Calculated properties

compound  symmetry  system  theory  remark  result
intermetallic Th2PtAu3  P-6m2, hexagonal  -  DFT-PBEsol  -  volume per atom 21.7 Å³/atom
MnP-type NiSi  Pnma  +2.25% shear strain between [010] and [100]  AM05  -  average DOS within approximately ±0.2 eV of the Fermi level 0.257 states/eV per atom; E_strained − E_unstrained 2.686 meV/atom; τ 3.264 GPa
ordered Sc0.75Ga0.25N  R-3m, rhombohedral  -  DFT-PBE  -  volume per atom 11.0 Å³/atom
aluminum gallium tungsten oxide Al5GaWO12  P1, triclinic  cell parameters taken from Al5InWO12  DFT-PBE  doubtful  electron effective mass m* 2.76 m0